At the r²SCAN on r²SCAN+rVV10 geometries level, a Hf atom (bonded to 4 Cl, and to 2 Ir of the surface) of intact adsorbed HfCl4 on clean Ir(111) surface (coverage 0.98 per nm²) shows a net Bader charge of the hafnium atom in the ground state of 2.15 e, a Q_Bader of Hf (final state, incl. core-hole charge) of 1.95 e and a Bader electrons gained by the adsorbate upon core-hole creation (overestimates the charge transfer) of 1.00.
At the rev-vdW-DF2 level, the reaction cod* + O* → cyclo[CH2CH2CHCHCH2CHCHCH]* + OH* on Rh(211) (cod: 1,5-cyclooctadiene) shows a transition-state C–H bond length for the bond being broken of 1.47 Å, a r(H···O) of the newly forming bond in the transition structure of 1.14 Å, an absolute value of the transition-state imaginary frequency, frozen slab of 947 cm-1, a net charge on the adsorbate at the saddle point (Bader partitioning) of -0.64 e and an E_ZPE(TS) − E_ZPE(IS) of -0.17 eV.
At the ωB97M-V//ωB97X-D3(BJ) level, the gas-phase ion-pair process e⁻ + HfCl3(O2CH) → HfCl3⁺ + O2CH⁻ + e⁻ (remark: not checked against measurements) shows a minimum energy thermochemically required for the reaction at 0 K of 9.97 eV.
At the DFT (r2SCAN) level, C_As–H_i in cubic gallium arsenide (charge 0, C3v symmetry, atom: the defect's H, with 1 C as neighbours) shows a highest local vibrational mode (LVM) frequency with only this atom allowed to move of 2697 cm-1, an Einstein wavenumber along the intermediate principal axis (all other atoms fixed) of 727 cm-1 and a ν̃_E (softest axis, all other atoms fixed) of 727 cm-1.